Calculations on Al2BP2As (space group I-4m2) with mBEEF (remark: doubtful: it includes the strain energy of another functional's geometry) yield a ΔH_f of -0.36 eV per atom. Calculations on rock-salt SbU(0 0 1) surface (film 15.2 angstroms in thickness) with PBEsol+SOC yield an electron work function of 3.86 eV. With MACE-MPA-0 (machine-learned potential), we obtain for Ti5MnIr6 (space group P2/m) (remark: not the ground state) a ΔH_f of -0.78 eV per atom. Calculations on Au replacing Pd in AgPdZn2 (space group P4/mmm, tetragonal) (substituted fraction x = 1/8) with HSE (remark: doubtful: it includes the strain energy of another functional's geometry) yield a substitution energy of 1.02 eV.